Calculated properties

## Sn₂GeSiO₈ (Cmm2, No. 35), neutral missing oxygen atom (VO) (site 2 of 4), 24-atom supercell, referenced to the pure elements
SevenNet-l3i5 (machine-learned potential) results
defect formation energy: 3.84 eV

## zirconium mononitride (P6₃/mmc, No. 194), neutral hydrogen in an interstitial position (Hᵢ), periodic cell with 36 atoms
DFT-PBE results
density of states within about 0.4 eV of the Fermi level: 0.259 states/eV per atom

## HfZrSSe3 (P3m1), neutral Hf vacancy, 24-atom cell, from the pure elements
DFT (r2SCAN) results
remark: doubtful: it includes the strain energy of another functional's geometry
defect formation energy: 7.73 eV

## Cs₂CdHgCl₆ (Fm-3m, No. 225)
PET-MAD-S 1.6 (machine-learned potential) results
elastic Debye temperature: 177.2 K

## Ti2CN (R-3m), (11-20) surface, 4.5 Å film
DFT-PBE results
work function: 3.87 eV

## TiMoGe₂ (P-6m2, No. 187), (010) facet, slab thickness = 9.1 Å
revPBE results
density of states within about 0.2 eV of the Fermi level: 0.867 states/eV per atom

## L10 NiCu, (110) facet, slab thickness = 13.8 Å
DFT (LDA) results
calculated band gap: 0.00 eV

## L11 PtCu (R-3m, No. 166), neutral platinum-on-copper antisite (PtCu), platinum-rich, 32 atoms/cell
PET-OMAD-S (machine-learned potential) results
defect formation energy: -0.01 eV

## MnFe₃ (C2/m, No. 12)
PET-OMat-S (machine-learned potential) results
shear modulus (Hill average): 90.76 GPa
Young's modulus (Hill average): 205.8 GPa
Poisson's ratio (Hill average): 0.134
longitudinal speed of sound in a polycrystal: 4.916 km/s
transverse speed of sound in a polycrystal: 3.196 km/s
elastic Debye temperature: 478.1 K

## antimony oxysulfide (C2/m, No. 12), atomically thin sheet, 2 layers thick
PET-OMAD-S+D3(BJ) (machine-learned potential) results
cleavage energy: 0.75 J/m²

## WRuIr₂O₈ (Cmmm, No. 65), neutral oxygen interstitial (Oᵢ), periodic cell with 24 atoms
DFT-PBE results
density of states within about 0.4 eV of the Fermi level: 0.402 states/eV per atom

## 3R-niobium disulphide, atomically thin sheet, 5 layers thick
optB88-vdW results
work function: 6.36 eV

## Sc4InN5 (Immm), (010) surface, 4.6 Å film
DFT-PBE results
calculated band gap: 1.08 eV

## In2GaAlP4 (Pm)
DFT-PBE results
mean electron mass: 0.13 electron masses

## WTiO₄ (I-4m2, No. 119), (100) facet, slab thickness = 7.9 Å
DFT-PBEsol results
density of states within about 0.2 eV of the Fermi level: 0.144 states/eV per atom

## CsHSO4 (P21/c)
HSE06@PBE results
calculated widest gap near the Fermi level: 7.562 eV
calculated gap between filled and empty levels: 7.562 eV

## Y₂Ga₄ScAlN₈ (P3m1, No. 156)
PET-MAD-S 1.6 (machine-learned potential) results
elastic constant C44: 9.01 GPa
highest zone-centre vibration of the computed cell: 770.5 cm⁻¹

## K₄ZnP₂ (R-3m, No. 166), (11-20) facet, slab thickness = 11.3 Å
DFT-PBE results
ionization potential: 2.70 eV

## WCo2 (Fd-3m)
DFT-PBEsol results
energy of formation: -0.03 eV per atom

## Tl₃AsSe₂S (Cm, No. 8), neutral lithium in an interstitial position (Liᵢ), periodic cell with 28 atoms
DFT-PBEsol results
calculated widest gap near the Fermi level: 0.611 eV
calculated gap between filled and empty levels: 0.000 eV

## ordered Ge₀.₇₅Si₀.₂₅O₂ (P2/m, No. 10)
HSE06@PBE results
calculated band gap: 4.24 eV

## ordered Mo₀.₅W₀.₅S₂ (P-6m2, No. 187), chlorine incorporated on the sulfur sublattice (ClS) (next to 3 W), site fraction 1/16
PBE+D3(BJ) results
substitution energy: 1.59 eV

## Sn2GeSi (C2/m), (110) surface, 6.1 Å film, hydrogen-capped
DFT (r2SCAN) results
electron affinity: 3.44 eV

## Li2ClBr (R-3m)
DFT (r2SCAN) results
calculated widest gap near the Fermi level: 5.841 eV
calculated gap between filled and empty levels: 5.841 eV

## ordered Sc₀.₅Al₀.₅N (P3m1, No. 156), (11-20) facet, slab thickness = 5.0 Å
DFT-PBE results
mean distance to the nearest neighbour: 1.901 Å
distance between the film's outermost nuclei: 3.484 Å
shortest distance between two atoms: 1.820 Å

## dicobalt silicide (Pnma, No. 62), (100) facet, slab thickness = 4.8 Å
MACE-MPA-0 (machine-learned potential) results
surface energy: 2.19 J/m²

## MnP-type platinum silicide, (100) facet, slab thickness = 8.4 Å
DFT (LDA) results
work function: 5.18 eV
experiment: PtSi (Pnma): work function 4.97 eV

## Na₃ClI₂ (P-3m1, No. 164), neutral sodium interstitial (Naᵢ), 24-atom supercell, referenced to the pure elements
DFT (LDA) results
remark: doubtful: it includes the strain energy of another functional's geometry
defect formation energy: 1.32 eV

## Sb₄SSeTe₄ (Cm, No. 8), atomically thin sheet, 2 layers thick
PBE0@PBE results
calculated band gap: 1.15 eV

## FePtPd₂Ni₂ (C2, No. 5), (100) facet, slab thickness = 8.7 Å
DFT-PBEsol results
density of states within about 0.2 eV of the Fermi level: 1.145 states/eV per atom
spin polarisation near the Fermi level: -60.87 %
largest spin moment on one atom: 3.129 μB

## ZrTiS₂Se₂ (P3m1, No. 156), arsenic incorporated on the selenium sublattice (AsSe) (next to 3 Zr), biaxial ε_∥ = -3% on (0001), 12.5% As
PBE+D3(BJ) results
lattice constant a: 3.456 Å
lattice constant c: 11.64 Å
mean distance from the doped site to its 3 nearest neighbours: 2.726 Å
change in volume per atom: -1.066 %

## Mg₂CdZn₂O₅ (R3m, No. 160), neutral missing oxygen atom (VO) (site 2 of 5), periodic cell with 30 atoms
revTPSS results
calculated widest gap near the Fermi level: 0.253 eV
calculated gap between filled and empty levels: 0.253 eV